A surface O atom (bonded to 3 Hf; 3.9 Å below the adsorbate-free surface's top heavy atom) beside intact adsorbed ZrCp(NMe2)3 on amorphous HfO2 with a surface OH density of 6.7 nm⁻² (adsorption density 0.84 nm⁻²) was studied in PBEsol ΔSCF on r2SCAN+rVV10 geometries (remark: its lab check passed, but had no case like this; one small patch, and a learned potential made the glass; a bond of the surface opens), where its O 1s core-electron binding energy (CEBE) from the adsorbate-free substrate's vacuum level on a scale anchored to one measured line equals 534.38 eV and its O 1s binding energy shift relative to the substrate peak equals -0.13 eV. An O atom (in OH; bonded to H, and to C of the surface; accepting an H bond from O, donating an H bond to O) of reacted H2O2 (split into OH (on Si) and CH4O (with CH3 from the slab, with no bond to the surface)) on amorphous SiO2 surface with Si-CH3 species at an areal density of 4.1 nm⁻² (adsorption density 0.69 nm⁻²) was studied in PBEsol ΔSCF on r2SCAN+rVV10 geometries (remark: its lab check passed, but had no case like this; one small patch, and a learned potential made the glass; other products may be lower), where its O 1s core-electron binding energy (CEBE) from the adsorbate-free substrate's vacuum level on a scale anchored to one measured line equals 538.18 eV and its O 1s binding energy shift relative to the substrate peak equals 0.88 eV. Within r2SCAN ΔSCF on r2SCAN+rVV10 geometries, an O atom (bonded to C and Ti, and to Si of the surface; one of 2 alike) of intact adsorbed Ti(OMe)4 on Si(100)-p(2×2) (clean, buckled dimers) (adsorption density 0.85 nm⁻²) (remark: its lab check passed, but had no case like this) is found to have an O 1s core-electron binding energy (CEBE) from the adsorbate-free substrate's vacuum level on a scale anchored to one measured line of 537.95 eV. Within PBEsol ΔSCF on r2SCAN+rVV10 geometries, an O atom (bonded to Ru, and to Ir of the surface; one of 3 alike) of intact adsorbed RuO4 on Ir(111) with one fcc-bound O atom per four top-layer Ir atoms (2×2 periodicity) (adsorption density 0.98 nm⁻²) (remark: its lab check passed, but had no case like this; a bond of the surface opens) is found to have an O 1s BE (vs. E_F, one-point calibration to experiment) of 529.97 eV. fluorinated α-Al2O3(0001), with 5.1 terminal F and 5.1 bridging F per nm² was studied in HSE06 ΔSCF on r2SCAN+rVV10 geometries (remark: its lab check passed, but had no case like this), where its interior O 1s BE (depth ≈ 6 Å, vs. E_vac, one-point calibration to experiment) equals 539.51 eV. WO3(001) (monoclinic, clean surface) was studied in PBEsol ΔSCF on r2SCAN+rVV10 geometries (remark: its lab check passed, but had no case like this), where its interior O 1s BE (depth ≈ 8 Å, vs. E_vac, one-point calibration to experiment) equals 536.98 eV. A surface O atom (bonded to H and Sn; accepting an H bond from O; level with the surface's top heavy atom; one of 6 alike) of hydroxylated rutile SnO2(110), with 4.7 terminal OH and 4.7 bridging OH per nm² was studied in r2SCAN ΔSCF on r2SCAN+rVV10 geometries (remark: its lab check passed, but had no case like this), where its E_B(O 1s) (E_vac = 0, calibrated to one experimental line) equals 536.67 eV, its O 1s binding energy shift relative to the substrate peak equals 0.67 eV, its O 1s initial-state shift vs. the substrate line equals -0.45 eV and its core-hole screening contribution to the O 1s BE shift relative to the substrate signal equals 1.12 eV. A surface O atom (bonded to Ga, and to Si of the adsorbate; 0.2 Å below the adsorbate-free surface's top heavy atom) beside reacted SiH3(NiPr2) (split into C6H16NSi (on Ga and O) and H (on Zn)) on clean surface of InGaZnO4 in the amorphous phase (adsorption density 0.86 nm⁻²) was studied in PBEsol ΔSCF on r2SCAN+rVV10 geometries (remark: its lab check passed, but had no case like this; one small patch, and a learned potential made the glass; other products may be lower), where its O 1s core-electron binding energy (CEBE) from the adsorbate-free substrate's vacuum level on a scale anchored to one measured line equals 537.21 eV and its O 1s binding energy shift relative to the substrate peak equals 1.12 eV. An O atom (bonded to C and Ti; one of 4 alike) of gaseous tetrakis(tert-butoxo)titanium (Ti(OtBu)4) (free molecule) was studied in r2SCAN ΔSCF on r2SCAN+rVV10 geometries, where its E_B(O 1s) (E_vac = 0, calibrated to one experimental line) equals 536.16 eV, its O 1s CLS relative to O coordinated to 2 H in an isolated H2O molecule equals -3.74 eV, its O 1s binding-energy shift excluding final-state relaxation, relative to O coordinated to 2 H in gaseous H2O equals -0.73 eV and its final-state effect on the O 1s core-electron binding energy shift from O bonded to 2 H in gaseous H2O equals -3.01 eV. Within r2SCAN ΔSCF, an O atom (bonded to 3 Ti at 2.09 to 2.40 Å and 2 Zr at 2.21 to 2.28 Å; 1.4 Å outside the electrode's outer plane that the polarization points away from) in a stack of TiN(111)–orthorhombic Hf0.5Zr0.5O2–TiN(111) sandwich structure with its oxygen content raised by 5.6 atoms/nm² (remark: atoms' shifts narrowly missed their lab check; one small model of the interface; the oxide has a head-to-head domain wall; the oxide's binding energies are probably too high) is found to have an O 1s BE (vs. E_F, calibrated to one measured line) of 531.32 eV. An O atom (bonded to H and C; donating an H bond to N) of intact adsorbed acetic acid on clean (100) surface of TiN (adsorption density 0.86 nm⁻²) was studied in r2SCAN ΔSCF on r2SCAN+rVV10 geometries (remark: its lab check passed, but had no case like this; the hole is probably overscreened in this small cell), where its O 1s BE (vs. E_F, one-point calibration to experiment) equals 533.77 eV. An O atom (in C3H2CoNO4; bonded to N, and to 2 Ru of the surface) of reacted Co(CO)3(NO) (turned into C3HCoNO4 (with H from the slab, on H and Ru)) on ruthenium (0001) bearing a complete H adlayer in the fcc positions (adsorption density 0.99 nm⁻²) was studied in r2SCAN ΔSCF on r2SCAN+rVV10 geometries (remark: its lab check passed, but had no case like this; other products may be lower), where its O 1s BE (vs. E_F, one-point calibration to experiment) equals 531.11 eV.